{"formula": "aqueous [SnCl(OH)2]⁻", "case": "trigonal pyramidal, singlet", "xc": "ωB97M-V/SMD//B3LYP-D4 with no outer waters", "IAO net charge q(Sn) [e]": 0.94, "intrinsic atomic orbital (IAO) partial charge of the Cl ligand [e]": -0.66, "IAO group charge averaged over the hydroxide ligands [e]": -0.64, "max q_IAO(H) [e]": 0.373}
{"formula": "[Sn(C2O4)(H2O)2]⁰(aq)", "case": "distorted seesaw, singlet, ligand bound by 2 carboxyl O; ligand, in any protonation state: oxalate", "xc": "ωB97M-V/SMD//B3LYP-D4 with no outer waters", "IAO net charge q(Sn) [e]": 1.21, "intrinsic atomic orbital charge on the oxalate ligand [e]": -1.47, "average IAO charge per water ligand [e]": 0.13, "max q_IAO(H) [e]": 0.430}